Simulation summary

| formula | space group | system | theory | remark | result |
|---|---|---|---|---|---|
| ordered Sn0.6Si0.4 | Cm, no. 8 | under biaxial strain of -2% in the (001) plane | GFN1-xTB (tight binding) | - | strain-induced change in total energy 3.204 meV per atom; ⟨σ_∥⟩ (tension positive) -0.511 GPa |
| LiAg3O2 | Ibam | +1.5% biaxial strain in the (001) plane | GGA-PBEsol | - | strain-induced change in total energy 2.220 meV per atom; ⟨σ_∥⟩ (tension positive) 1.944 GPa |
| Ta3VO10 (tantalum vanadium oxide) | Pm, no. 6 | under biaxial strain of -3% in the (001) plane | PET-MAD-S 1.6 (machine-learned potential) | - | strain-induced change in total energy 24.56 meV per atom; ⟨σ_∥⟩ (tension positive) -10.82 GPa |
| MgSnCSe | R3m | -2.4% uniaxial strain along [11-20], other dimensions held | RPBE | - | strain-induced change in total energy 3.664 meV per atom; uniaxial normal stress (compression negative) -2.132 GPa |
| ordered Ge0.5Si0.5O2 | Cmmm, no. 65 | uniaxial strain ε = -1.2% along [001] | PET-OMAD-S+D3(BJ) (machine-learned potential) | - | strain-induced change in total energy 1.942 meV per atom; uniaxial normal stress (compression negative) -6.196 GPa |
| V3CrO8 | Cmmm | +1.5% biaxial strain in the (001) plane, other dimensions held | MACE-MPA-0 (machine-learned potential) | - | strain-induced change in total energy 3.927 meV per atom; ⟨σ_∥⟩ (tension positive) 3.968 GPa |
| Pb2ZrTiO6 (lead zirconium titanium oxide) | P4mm, no. 99 | under biaxial strain of +2.4% in the (110) plane | PET-MAD-S 1.6 (machine-learned potential) | - | strain-induced change in total energy 9.276 meV per atom; ⟨σ_∥⟩ (tension positive) 4.365 GPa |
| ordered Si0.5Ge0.25Sn0.25 | Pmma, no. 51 | +1.6% [100] uniaxial strain, lateral dimensions fixed | SevenNet-0 (machine-learned potential) | - | strain-induced change in total energy 1.570 meV per atom; uniaxial normal stress (compression negative) 1.269 GPa |
| Hf2WVO8 (hafnium tungsten vanadium oxide) | Cmmm, no. 65 | under biaxial strain of -1% in the (100) plane | CHGNet 0.3.0 (machine-learned potential) | - | strain-induced change in total energy 2.779 meV per atom; ⟨σ_∥⟩ (tension positive) -3.713 GPa |
| Pb2BiNbO6 (lead bismuth niobium oxide) | Amm2, no. 38 | uniaxial strain ε = +2% along [001] | GGA-PBE | - | strain-induced change in total energy 0.033 meV per atom; uniaxial normal stress (compression negative) 0.267 GPa |
| SnO (tin oxide) | Pmn21, no. 31 | uniaxial strain ε = -1% along [001] | PET-OMat-S+D3(BJ) (machine-learned potential) | - | strain-induced change in total energy 0.140 meV per atom; uniaxial normal stress (compression negative) -0.215 GPa |
| wurtzite FH4N | - | under biaxial strain of +0.5% in the (0001) plane | DFT-LDA | - | strain-induced change in total energy 0.045 meV per atom; ⟨σ_∥⟩ (tension positive) 0.202 GPa |
| HfSSe | - | two-dimensional (2D) nanosheet, +2.4% in-plane biaxial strain | DFT-LDA | - | strain-induced change in total energy 11.70 meV per atom; mean in-plane 2D stress (positive = tensile) 2.093 N/m |
| InGa3Al2N6 (indium gallium aluminum nitride) | Pm, no. 6 | uniaxial strain ε = +2% along [010] | SevenNet-l3i5 (machine-learned potential) | - | strain-induced change in total energy 3.407 meV per atom; uniaxial normal stress (compression negative) 4.449 GPa |
| Sc2AlN3 (scandium aluminum nitride) | I4/mmm, no. 139 | under biaxial strain of -2.4% in the (110) plane | GGA-PBE | - | strain-induced change in total energy 18.09 meV per atom; ⟨σ_∥⟩ (tension positive) -11.82 GPa |
| TaVO5 | P21/m | +1.2% biaxial strain in the (001) plane | PET-OMAD-S+D3(BJ) (machine-learned potential) | - | strain-induced change in total energy 3.047 meV per atom; ⟨σ_∥⟩ (tension positive) 3.517 GPa |
| ZrTi4Nb3N8 | R3m | +1% uniaxial strain along [0001] | PET-OMAD-S (machine-learned potential) | - | strain-induced change in total energy 0.908 meV per atom; uniaxial normal stress (compression negative) 2.802 GPa |
| SSb4Se2Te3 | Cm, no. 8 | under biaxial strain of +4.5% in the (010) plane | PET-MAD-S 1.6 (machine-learned potential) | doubtful: it relaxed to a cell whose proportions differ from the given one's by over 8% | strain-induced change in total energy 10.19 meV per atom; ⟨σ_∥⟩ (tension positive) 1.026 GPa |
| In3PAsSb | Cm | +1.5% uniaxial strain along [100] | r²SCAN | - | strain-induced change in total energy 1.795 meV per atom; uniaxial normal stress (compression negative) 1.300 GPa |
| HfTiZr2O8 | P-1 | +1.5% biaxial strain in the (001) plane | r²SCAN | - | strain-induced change in total energy 5.621 meV per atom; ⟨σ_∥⟩ (tension positive) 5.117 GPa |
| ordered In0.5Ga0.5As | P3m1, no. 156 | under biaxial strain of -1.5% in the (11-20) plane | GFN1-xTB (tight binding) | - | strain-induced change in total energy 3.162 meV per atom; ⟨σ_∥⟩ (tension positive) -1.107 GPa |
| Bi2GeTe4 | - | two-dimensional (2D) nanosheet, uniaxial strain of +1.6% in the sheet plane, transverse to the shortest primitive vector | PET-MAD-S 1.6 (machine-learned potential) | - | strain-induced change in total energy 1.269 meV per atom; uniaxial membrane stress (negative in compression) 1.093 N/m |
| Se | P3121, no. 152 | -2.25% biaxial strain parallel to (0001), zero out-of-plane strain | PET-OMAD-S+D3(BJ) (machine-learned potential) | - | strain-induced change in total energy 6.225 meV per atom; ⟨σ_∥⟩ (tension positive) -2.190 GPa |
| intermetallic Co3Pd4Ni3 | Cm, no. 8 | -2.4% [100] uniaxial strain, lateral dimensions fixed | PET-OMat-S (machine-learned potential) | - | strain-induced change in total energy 5.597 meV per atom; uniaxial normal stress (compression negative) -5.936 GPa |